First-principles data

* amorphous SiBCN (hydrogen content 8 at.%, cell composition Si28B24N54C8H10), one NO molecule: transition-state theory on r2SCAN on r2SCAN+rVV10 geometries (remark: not checked against measurements; the glass is a bond-switching model; the search can miss sites where the gas takes an electron or reacts; may hold only below about 10^4 Pa; for the intact gas, which may also react with the glass; may be too low, as a cell with no path isn't counted; uncertain by an order of magnitude or more; a real film may be far more permeable; in some cells what the saddle joins is unconfirmed, or the barrier is only a lower bound for its path, or the top is approximate, as no saddle converged) log10 of the permeation coefficient in mol/(m·s·Pa) (low-pressure limit, 25 °C, median of 4 cells) -33.2
* Si (Fd-3m) with Zn on 3.12% of the Si sites (1.5×10²¹ cm⁻³), periodic array of neutral dopants, at the undoped r2SCAN lattice, site symmetry -43m: r2SCAN (remark: not checked against measurements) mean nearest-neighbour distance of zinc 2.384 Å, Zn offset from the regular lattice position 0.00 Å, average distance from the original host atom to its nearest neighbors before substitution 2.357 Å
* cassiterite (tin dioxide), N–Zn defect pair (N_O–Zn_Sn), charge 0, spin 1/2, about C1 symmetry, nucleus: O with 3 Sn at 2.05 to 2.08 Å, 2.8 Å from the atom with the most spin: HSE06 atomic p spin population ρp (PAW sphere) 0.021 electrons
* baddeleyite-type hafnium oxide, C–Lu defect pair (C_O–Lu_Hf), charge 0, spin 1/2, on the O site with 3 Hf at a mean 2.08 Å, about C1 symmetry, nucleus: C with 1 O at 1.47 Å and 2 Hf at 2.14 to 2.22 Å, part of the defect and with the most spin: PBEsol on HSE06 geometries ¹³C Fermi contact term a 62.7 MHz, dipolar ¹³C hyperfine coupling constant T (A∥ = a_iso + 2T) 58.5 MHz, net spin within the atom's Voronoi cell 0.660 electrons
* amorphous phase of SrTiO3, reaction Ti-O + H2 → Ti-H + H-O of one molecule with one Ti-O bond, at one 1.8 Å bond picked as typical, with the attacked Ti bonded to 4 O, and the leaving O to 1 Ti and 4 Sr at angles of 83°, 86°, 106° and 120° to the bond, with the molecule beside it, before it reacts: r2SCAN+rVV10 (remark: a learned potential made the glass) separation between the Ti under attack and the departing O 1.81 Å, distance from the molecule-derived attacking H to the attacked Ti site 5.31 Å, distance between the attacking H of the molecule and the transferred H 0.75 Å, distance between the leaving O and the transferred H 2.98 Å
* non-polar orthorhombic (Pbcn) HfO2 with Sr on 3.12% of the cation sites and Nb on 6.25% of the cation sites, stress-free, one quasi-random Hf29Nb2SrO64 cell: r2SCAN+rVV10 (remark: not checked against measurements) calculated energy band gap (counting any defect levels) 4.0 eV
* Ga2O3 (amorphous), O atom (bonded to 2 Ga at 1.81 to 1.83 Å), defect-free, melt-quenched sample 5: LAK on r2SCAN geometries (remark: such values missed their lab check; a learned potential made the glass; the sign means little, as η is near 1) ¹⁷O NMR quadrupolar coupling parameter C_Q 4.66 MHz
* amorphous phase of In-Ga-Zn-O with 1:2:1 cation stoichiometry, O atom (bonded to 1 In, 1 Ga and 1 Zn; 3.94 Å from the defect) at interstitial H (charge -1; as a hydroxyl; nearest metals In at 2.6 Å, In at 2.6 Å, Ga at 2.7 Å, Ga at 2.8 Å and Ga at 3.0 Å): r2SCAN (remark: not checked against measurements; a learned potential made the glass; metals trap two of the electrons, and in HSE06 such forms are almost never as stable as charge +1; includes a lasting rearrangement of the glass; without the cell's charged background, about 0.2 eV higher per unit of positive charge; with the core hole its sign may differ) O 1s binding energy shift in the initial-state approximation, relative to the O mean in the pristine film -0.52 eV, initial-state ΔBE(O 1s) vs. the same atom without the defect 0.17 eV